Calculated properties

Compound; Space group; Method; Formation energy [eV per atom]
Cr2SnTe5; P21/m; r2SCAN+rVV10; -0.32
TiPt3Sb5; P21; r2SCAN+rVV10; -0.52
Mg2Cr5C3; P21/m; r2SCAN; 0.06
Cu2SiO3; P21; r2SCAN; -1.71
Ru2WO6; Pbcn; r2SCAN; -1.58
Ca2Fe2(CO3)5; P1; r2SCAN; -1.86
Sr4SnO5; P1; r2SCAN; -2.62
Mn2TiO5; Cc; r2SCAN+U; -2.46
MgGa2GeO6; P2/c; r2SCAN; -2.22
LiRhSn; P63/mmc; r2SCAN; -0.50
lanthanum monofluoride (LaF); P-3m1; r2SCAN; -2.96
ZrTa5C2; P21/m; r2SCAN; -0.49